Mo at the Σ3 (112)[1-10] symmetric tilt grain boundary in fcc Cu, 1.6 solute atoms per nm²; DFT-PBEsol (remark: the same calculation in r2SCAN missed its lab check); ΔE_seg of the lowest-energy segregation site vs. the most stable bulk Cu site (negative = favourable): -0.22 eV
Co diffusion along the coincidence interface of Cu(111) with C-terminated 3C-SiC(-1-1-1), matched at 13:9 surface cells, rotated by 13.9°, SiC strained by -1.4% and -1.4%; RPBE (remark: the same calculation in r2SCAN missed its lab check; an idealized interface); solute segregation energy from the preferred site in bulk copper (negative for binding): -0.16 eV